Calculated properties

At the r2SCAN level, Sr on Hf's site next to a vacancy of O in HfZrO4 (space group Pc) (polar orthorhombic phase, Hf and Zr in alternate (001) planes, charge 0, on the O site with 2 Hf at 2.04 to 2.13 Å and 1 Zr at 2.17 Å, atom: Sr with 7 O at 2.32 to 2.81 Å, part of the defect) shows a QTAIM atomic charge of Sr in the ground state of 1.59 e.